Simulation summary

We ran r²SCAN on the (10-11) surface of YNi6Ge6 (space group P6/mmm) (7.7 Å film) and found that its work function φ is 4.67 eV.
When an ultrathin sheet of PtVMoSe6 (space group Cm) (1 monolayer) is calculated with r2SCAN+rVV10, the work function φ is 5.63 eV.
When the (010) surface of Y7Pt2Se2 (space group Imm2) (15.1 Å thick film) is calculated with PBEsol, the work function φ is 3.63 eV.
We ran MS-B86bl on the (110) surface of TiAgAl2 (space group P4mm) (10.5 Å film) and found that its work function φ is 3.97 eV.
We ran r2SCAN+rVV10 on the (110) surface of Mg2CuAl (space group P4mm) (8.5 Å thick film) and found that its work function φ is 3.99 eV.
When the (101) surface of LaY5Al4 (space group P4/mmm) (10.5 Å thick film) is calculated with r²SCAN, the work function φ is 3.53 eV.
When the (110) surface of RbSb2 (space group C2/m) (15.9 Å thick film) is calculated with mBEEF, the work function φ is 4.08 eV.
We ran r²SCAN on the (100) surface of Ca2ScCu9 (space group C2/m) (8.2 Å thick film) and found that its work function φ is 3.21 eV.
We ran PBEsol on the (11-20) surface of BaVF6 (space group R-3m) (11.1 Å film) and found that its work function φ is 5.48 eV.
When the (110) surface of Pd3Cu2 (space group P4/mmm) (7.7 Å thick film) is calculated with HSE06, the work function φ is 4.98 eV.
We ran r²SCAN on a film with its surfaces parallel to the (100) planes of Ta3Mo (≈9-Å-thick layer, film plane {110} in the underlying cubic frame) and found that its work function φ is 4.78 eV.
When a film with its surfaces parallel to the (001) planes of PtCu2 (about 11 Å thick, with silver in place of the outermost copper) is calculated with HSE06, the work function φ is 5.07 eV.
We ran HSE12 on the (110) surface of ordered Fe2Ga0.5Al2.5 (space group P4/mmm) (4.1 Å thick film) (remark: doubtful) and found that its work function φ is 4.37 eV.
When the (010) surface of TaSn2 (space group Fddd) (9.8 Å thick film) is calculated with LDA, the work function φ is 4.01 eV.
We ran PBEsol on the (001) surface of TbNiAl2 (space group Cmcm) (10.3 Å thick film) and found that its work function φ is 4.01 eV.
When a film with its surfaces parallel to the (001) planes of Ti2Rh3 (about 8 Å thick, with iridium in place of the outermost rhodium) is calculated with HISS, the work function φ is 4.55 eV.
When the (010) surface of Hf3P (space group Cmcm) (15.4 Å thick film) is calculated with r²SCAN, the work function φ is 4.01 eV.
When the (100) surface of MgNb2Ir2 (space group P4/mbm) (3.8 Å thick film) is calculated with r²SCAN, the work function φ is 4.23 eV.
When the (101) surface of Zr5Fe4Rh (space group P4/mmm) (6.2 Å film) is calculated with HSE06, the work function φ is 3.66 eV.
When the (10-10) surface of MnPdS2 (space group R-3m) (4.5 Å thick film) is calculated with HSE06 (remark: doubtful), the work function φ is 4.91 eV.
When the (10-10) surface of NiPo (space group P63/mmc) (7.2 Å film) is calculated with r²SCAN, the work function φ is 4.24 eV.
We ran optB88-vdW on an ultrathin sheet of Ti2PS2 (space group R-3m) (1 monolayer) and found that its work function φ is 5.84 eV.
When a film with its surfaces parallel to the (100) planes of FeCo2Pt (roughly 7 angstroms thick) is calculated with r²SCAN, the work function φ is 4.59 eV.
We ran r²SCAN on the (100) surface of TaCoNi2 (space group I-4m2) (3.6 Å film) and found that its work function φ is 4.33 eV.